Simulation summary

At the PET-OMat-S+D3(BJ) (machine-learned potential) level, a sheet of InGaSTe (two layers, turned 180°, S over Ga) shows a binding energy per unit area between the two layers of 0.301 J m⁻².